compound, symmetry, case, theory, surface energy [J m⁻²]
(101̄0) LaMg₂ surface, "P6₃/mmc, hexagonal", La₂Mg termination above 2 Mg, r2SCAN meta-GGA, 0.82
(1 3 0) BaYAgSe₂S surface, "Cmcm, orthorhombic", Ag termination above BaS, r2SCAN+rVV10, 0.62
AgZn2GaO4, I-42m, "(001) surface, ending in half a plane of Zn over 2 O", r2SCAN meta-GGA, 1.39
(0 1 0) M'-type YTaO₄ surface, -, 2 O termination above Y, r2SCAN meta-GGA, 0.82
(101̄0) ZrPtGa surface, "P6̄2c, hexagonal", Zr termination above Zr and 2 Pt, r2SCAN meta-GGA, 2.11
(112̄0) ZnAlPSe surface, "R3m, rhombohedral", ZnAlPSe termination above ZnAlPSe, r2SCAN meta-GGA, 0.72
RbBF4, Pnma, "(001) surface, ending in F over F and Rb", r2SCAN meta-GGA, 0.15
BaMn3(PO4)3, Imma, "(110) surface, ending in half a plane of Mn over O", r2SCAN meta-GGA, 0.65
(1 0 1) LiBrO₄·H₂O surface, "C2/c, monoclinic", half a plane of O termination above half a plane of O and H, r2SCAN meta-GGA, 0.19
(1 1 0) spinel MnFe₂O₄ surface, -, half a plane of Fe termination above O, r2SCAN+U, 1.58
(0001) Ba₃MnSn₂O₉ surface, "P3̄m1, trigonal", half a plane of Mn termination above BaO₃, r2SCAN+U, 1.57
(101̄1) hexagonal WSi₂ surface, -, half a plane of Si termination above Si, r2SCAN meta-GGA, 2.04